DFT results

Q: What does PBEsol on r2SCAN+rVV10 geometries give for a shorted capacitor of polar (Pca21) Hf0.5Zr0.5O2 (001) between W(110) electrodes (8 cation planes thick, ordered alloy, bcc W strained to fit the film, abrupt single-domain model, polarization counted from cubic fluorite, with Ta in place of all the outermost cations and 1/2 O added for each outermost cation at its top interface, polarized toward the top interface) (remark: not checked against measurements)?
A: The Φn(top interface) − Φn(stoichiometric top interface) is -0.62 eV.